Simulation summary

Task: estimate the r2SCAN+rVV10 with HSE06 band edges result for the Ba2BiSbO6 (10-14)/AlSb (110) interface (remark: this method missed its lab check).
Answer: conduction band lineup (Ba2BiSbO6 measured from AlSb) -0.08 eV

Q: What does r2SCAN give for the 193Ir Mössbauer parameters of La2Mn3IrSi4 (P-4m2)?
A: The electric quadrupole splitting at the iridium nucleus is -0.61 mm/s, the electric field gradient Vzz at Ir is -3.97 ×10²¹ V/m² and the asymmetry parameter of the electric field gradient at Ir is 0.00.

Q: What does r2SCAN give for SrIrAl (Pbcm)?
A: The electric field gradient Vzz at Ir is 16.9 ×10²¹ V/m² and the asymmetry parameter of the electric field gradient at Ir is 0.21.

Task: estimate the r2SCAN+rVV10 result for C2H13B11KNO (C2/m) (temperature: 300 K).
Answer: phonon thermal conductivity along the a axis 0.52 W/m-K, κL along b 0.43 W/m-K and κL along c 0.61 W/m-K